DFT results

At the DFT-PBEsol level, orthorhombic In2BN2As (space group No. 44) shows an electronic DOS in a window of about ±0.2 eV centered on the Fermi energy of 0.025 states/eV per atom.
According to DFT (r2SCAN), monoclinic ordered Hf0.25Zr0.75Si (space group No. 6) (in the HfTi3Si4 lattice) has an electronic DOS in a window of about ±0.2 eV centered on the Fermi energy of 0.197 states/eV per atom.